First-principles data

AgCrSnSe₄ [Imma, no. 74] by DFT-r2SCAN -> vibrational Helmholtz energy A_vib at 50 K 27 meV atom⁻¹, vibrational Helmholtz energy A_vib at 100 K 22 meV atom⁻¹, vibrational Helmholtz energy A_vib at 200 K -1 meV atom⁻¹, vibrational Helmholtz energy A_vib at 298 K -34 meV atom⁻¹, vibrational Helmholtz energy A_vib at 600 K -180 meV atom⁻¹, vibrational Helmholtz energy A_vib at 1000 K -432 meV atom⁻¹
AgMg2InTe4 [I-42m] by r2SCAN+rVV10 -> vibrational Helmholtz energy A_vib at 50 K 23 meV atom⁻¹, vibrational Helmholtz energy A_vib at 100 K 15 meV atom⁻¹, vibrational Helmholtz energy A_vib at 200 K -13 meV atom⁻¹, vibrational Helmholtz energy A_vib at 298 K -52 meV atom⁻¹, vibrational Helmholtz energy A_vib at 600 K -215 meV atom⁻¹, vibrational Helmholtz energy A_vib at 1000 K -491 meV atom⁻¹